Calculations on a Zn atom (neighbours O at 1.92, 2.07, 2.12 and 2.18 Å; H at 1.97 Å; nearest metal Ga at 3.19 Å; 1.97 Å from the defect) at interstitial H (charge 0; as H on metal; nearest metals Zn at 2.0 Å, Ga at 2.5 Å, Zn at 2.6 Å, Ga at 2.8 Å and Ga at 3.2 Å) in InGaZnO4 (amorphous) with HSE06 on r²SCAN geometries (remark: a learned potential made the glass; the structure isn't a minimum in HSE06; this form is never the stable one in HSE06) yield a Ns↑ − Ns↓ in the atom's PAW sphere of -0.002 electrons, a p-electron spin moment of the atom within its PAW sphere of 0.002 electrons and a local d spin magnetization in the PAW sphere of 0.018 electrons.